Simulation summary

crystal; case; theory; remark; ¹¹⁵In NMR quadrupolar coupling parameter C_Q [MHz]
low-density non-crystalline InGaZnO4 (mass density 4.75 g/cm³); In atom (bonded to 5 O at 2.09 to 2.22 Å) (the lower in coupling of 2 such), quenched sample no. 2, free of defects; LAK on r2SCAN geometries; "such values missed their lab check, which had only other elements; a learned potential made the glass"; -117